When the [TaO(OH)₃(H₂O)₂] species in an aqueous medium (six-coordinate, distorted octahedral, singlet spin state) is calculated with ωB97M-V/SMD//B3LYP-D4 with no outer waters, the Wiberg bond order from Ta to oxo is 1.70, the lowest Wiberg bond order from Ta to hydroxide is 0.77, the highest Wiberg bond order from Ta to hydroxide is 0.83, the lowest Wiberg bond order from Ta to water is 0.19 and the highest Wiberg bond order from Ta to water is 0.30.